Simulation summary

According to LAK on r²SCAN geometries, an In atom (bonded to 6 O; to 5 O without the defect; 3.68 Å from the defect) at an O vacancy (charge 0; the missing O was bonded to 1 In and 2 Ga; nearest metals Ga at 1.5 Å, In at 1.9 Å, Ga at 2.4 Å, In at 3.2 Å and Ga at 3.6 Å) in non-crystalline In-Ga oxide of metal composition In:Ga = 1:2 (remark: such values missed their lab check, which had only other elements; a learned potential made the glass) has a quadrupole coupling constant C_Q of ¹¹⁵In of 258 MHz.
At the HSE06 on r²SCAN geometries level, an In atom (bonded to 4 O; to 5 O without the defect; 2.88 Å from the defect) at an O vacancy holding two H (charge +2; as one H on metal and a hydroxyl; the missing O was bonded to 1 In, 1 Ga and 1 Zn; nearest metals Zn at 1.9 Å, Ga at 2.1 Å, In at 2.9 Å, Ga at 3.3 Å and Ga at 3.3 Å) in a-In–Ga–Zn–O with cation ratio In:Ga:Zn = 1:2:1 (remark: such values missed their lab check, which had only other elements; a learned potential made the glass; the sign means little, as η is near 1) shows a quadrupole coupling constant C_Q of ¹¹⁵In of 209 MHz.